Within r2SCAN+rVV10//rev-vdW-DF2, SiHCl₃ on (CH₃)₃CN-precovered (2.4 nm⁻²) Si-terminated tetragonal MoSi₂(112) (slab cell with a surface area of 1.65 nm²) (remark: the same calculation in rev-vdW-DF2 missed its lab check on clean surfaces; the clean surface's cell may differ in width) is found to have a change in adsorption energy from the clean surface (positive if weaker) of 0.04 eV.

MoCl₅ on Mo₃Si(110) with Si termination and an Cl precoverage of 7.4 per nm² (slab cell with a surface area of 1.35 nm²) was studied in optB88-vdW//rev-vdW-DF2 (remark: the same calculation in rev-vdW-DF2 missed its lab check on clean surfaces; the layer rearranges into a higher form than its reference, and a lower one may exist; it may split as it lands; it binds differently on the clean surface), where its change in adsorption energy from the clean surface (positive if weaker) equals 2.64 eV.

Within rev-vdW-DF2, CH₃CH₂O on acac-precovered Rh(111) (1.9 acac/nm²) (1.57 nm² cell, acac: acetylacetonate) (remark: this method missed its lab check on clean surfaces; the clean surface's cell may differ in width) is found to have a change in adsorption energy from the clean surface (positive if weaker) of 0.12 eV.

Within RPBE//rev-vdW-DF2, WOCl4 adsorbed on Si-terminated tetragonal WSi2(112) precovered with 3.2 N(CH3)2 per nm² (1.24 nm² cell) (remark: the same calculation in rev-vdW-DF2 missed its lab check on clean surfaces; an adsorbed state may be short-lived) is found to have a change in adsorption energy from the clean surface (positive if weaker) of 1.11 eV.

Within RPBE//rev-vdW-DF2, CH₃CH₂I adsorbed on the MeCp-precovered Ir(111) surface (1.9 MeCp/nm²) (slab cell with a surface area of 1.61 nm²) (remark: the same calculation in rev-vdW-DF2 missed its lab check on clean surfaces; the clean surface's cell may differ in width) is found to have a change in adsorption energy from the clean surface (positive if weaker) of 0.39 eV.

Within r2SCAN+rVV10//rev-vdW-DF2, SiH₄ on N(CH₃)₂-covered, Si-terminated NbSi₂(10-12) (N(CH₃)₂ coverage 3.9 nm⁻²) (slab cell with a surface area of 1.53 nm²) (remark: the same calculation in rev-vdW-DF2 missed its lab check on clean surfaces; the layer rearranges into a higher form than its reference, and a lower one may exist; it may split as it lands; an adsorbed state may be short-lived) is found to have a change in adsorption energy from the clean surface (positive if weaker) of 0.56 eV.

SiH₃N(CH₃)₂ adsorbed on the Co/Si-terminated (100) surface of CoSi at an acetylacetonate precoverage of 2.6 nm⁻² (1.56 nm² cell, acac: acetylacetonate) was studied in optB88-vdW//rev-vdW-DF2 (remark: the same calculation in rev-vdW-DF2 missed its lab check on clean surfaces; it may split as it lands; an adsorbed state may be short-lived; the clean surface's cell may differ in width; it binds differently on the clean surface), where its change in adsorption energy from the clean surface (positive if weaker) equals 1.42 eV.

Within RPBE//rev-vdW-DF2, Mo(PF3)6 adsorbed on Mo(110) precovered with 3.4 I per nm² (1.75 nm² cell) (remark: the same calculation in rev-vdW-DF2 missed its lab check on clean surfaces; a ligand is bound by another atom than usual; it binds differently on the clean surface) is found to have a change in adsorption energy from the clean surface (positive if weaker) of 0.34 eV.

Al(CH3)2 adsorbed on Al-terminated θ-CuAl2(001) precovered with 1.1 iPr-amd per nm² (1.83 nm² cell, iPr-amd: N,N'-diisopropylacetamidinate) was studied in r2SCAN+rVV10//rev-vdW-DF2 (remark: the same calculation in rev-vdW-DF2 missed its lab check on clean surfaces; the clean surface's cell may differ in width), where its change in adsorption energy from the clean surface (positive if weaker) equals 0.07 eV.

Si₃H₈ on TaSi₂(10-12) with Si termination and an Br precoverage of 7.9 per nm² (slab cell with a surface area of 1.53 nm²) was studied in optB88-vdW//rev-vdW-DF2 (remark: the same calculation in rev-vdW-DF2 missed its lab check on clean surfaces; the surface itself rearranges; an adsorbed state may be short-lived; it may split as it lands; the layer has a lower arrangement that the search missed; may include a further rebuilding of the surface; the clean surface was searched harder than the layer; it binds differently on the clean surface), where its change in adsorption energy from the clean surface (positive if weaker) equals 0.46 eV.

N₂H₄ on Ru(10-15) with preadsorbed ethylbenzene (1.8 molecules/nm²) (1.69 nm² cell, PhEt: ethylbenzene) was studied in RPBE//rev-vdW-DF2 (remark: the same calculation in rev-vdW-DF2 missed its lab check on clean surfaces; the clean surface's cell may differ in width), where its change in adsorption energy from the clean surface (positive if weaker) equals 0.49 eV.

Within RPBE//rev-vdW-DF2, Ni(CH2CHCH2)Cp adsorbed on Ni-terminated δ-Ni2Si(100) (axes b < a < c) precovered with 5.7 CH3 per nm² (slab cell with a surface area of 1.05 nm²) (remark: the same calculation in rev-vdW-DF2 missed its lab check on clean surfaces; it binds differently on the clean surface) is found to have a change in adsorption energy from the clean surface (positive if weaker) of 1.96 eV.

Ru(tmm)(CO)3 adsorbed on Al-terminated RuAl(100) precovered with 1.9 tmm per nm² (1.61 nm² cell, tmm: trimethylenemethane) was studied in optB88-vdW//rev-vdW-DF2 (remark: the same calculation in rev-vdW-DF2 missed its lab check on clean surfaces; it binds differently on the clean surface), where its change in adsorption energy from the clean surface (positive if weaker) equals 0.02 eV.

AlI₃ on Al/Sc-terminated Al₃Sc(111) with preadsorbed Cp (3.0 nm⁻²) (slab cell with a surface area of 2.03 nm²) was studied in optB88-vdW//rev-vdW-DF2 (remark: the same calculation in rev-vdW-DF2 missed its lab check on clean surfaces; an adsorbed state may be short-lived; may include a further rebuilding of the surface; the clean surface's cell may differ in width; it binds differently on the clean surface), where its change in adsorption energy from the clean surface (positive if weaker) equals 1.31 eV.

Within rev-vdW-DF2, Ni(tmeda)Cl2 adsorbed on Ni/Si-terminated NiSi(111) precovered with 5.2 CH3 per nm² (1.54 nm² cell, tmeda: tetramethylethylenediamine) (remark: this method missed its lab check on clean surfaces; it may split as it lands; it binds differently on the clean surface) is found to have a change in adsorption energy from the clean surface (positive if weaker) of 1.60 eV.